- trigonal SnTiS2Se2 in P-3m1, no. 164, at the lattice parameters of TiPtS2Se2: r²SCAN+D3(BJ) average distance from each atom to its closest neighbor 2.538 Å, average of the 6 shortest interatomic distances from the Sn site 2.631 Å
- orthorhombic magnesium titanium trioxide in Pnma, no. 62, at the lattice parameters of MgSiO3: r²SCAN average distance from each atom to its closest neighbor 1.868 Å, average of the 6 shortest interatomic distances from the Ti site 1.861 Å
- trigonal ScCa2S3 in P-3m1, no. 164, at the lattice parameters of Ca2YS3: GGA-PBEsol average distance from each atom to its closest neighbor 2.750 Å, average of the 6 shortest interatomic distances from the Sc site 2.684 Å
- L10 PdMn, uniaxial [001] strain of +3%, laterally clamped: r²SCAN average distance from each atom to its closest neighbor 2.746 Å, shortest Pd–neighbor distance in the first coordination shell 2.746 Å, distance from palladium to the furthest atom in its first coordination sphere 2.892 Å
- tetragonal digallium pentatelluride in I4/m, no. 87, uniaxial [100] strain of +2.25%, laterally clamped: HSE average distance from each atom to its closest neighbor 2.700 Å, shortest Ga–neighbor distance in the first coordination shell 2.648 Å, distance from gallium to the furthest atom in its first coordination sphere 2.652 Å
- CsBaCl3 in P4/mbm, on the lattice of CsSrCl3: GGA-PBEsol average distance from each atom to its closest neighbor 2.974 Å, average of the 6 shortest interatomic distances from the Ba site 2.892 Å
- monoclinic InK2Cl5 in C2, no. 5, at the lattice parameters of K2InBr5: HSE average distance from each atom to its closest neighbor 2.659 Å, average distance from the Cl site to the atoms in its nearest-neighbour shell 2.480 Å
- B4PAsSb2 in I-42m, +3% biaxial strain in the (001) plane, other dimensions held: r²SCAN average distance from each atom to its closest neighbor 2.121 Å, shortest Sb–neighbor distance in the first coordination shell 2.267 Å, distance from antimony to the furthest atom in its first coordination sphere 2.267 Å
- ferroelectric LiTaO3 in R3c, +1.6% biaxial strain in the (10-10) plane, other dimensions held: r²SCAN average distance from each atom to its closest neighbor 1.943 Å, shortest O–neighbor distance in the first coordination shell 1.907 Å, distance from oxygen to the furthest atom in its first coordination sphere 2.303 Å
- orthorhombic Cu2CaC2 in Fddd, no. 70, at the lattice parameters of CaRu2C2: r²SCAN average distance from each atom to its closest neighbor 2.171 Å, average of the 4 shortest interatomic distances from the Cu site 2.050 Å
- Zr2Si in I4/mcm, +1.6% biaxial strain in the (001) plane, other dimensions held: r²SCAN average distance from each atom to its closest neighbor 2.791 Å, shortest Si–neighbor distance in the first coordination shell 2.649 Å, distance from silicon to the furthest atom in its first coordination sphere 2.862 Å
- TiP-type ZrAs in P63/mmc, +1.8% shear strain between [11-20] and [0001]: r²SCAN average distance from each atom to its closest neighbor 2.688 Å, shortest Zr–neighbor distance in the first coordination shell 2.658 Å, distance from zirconium to the furthest atom in its first coordination sphere 2.825 Å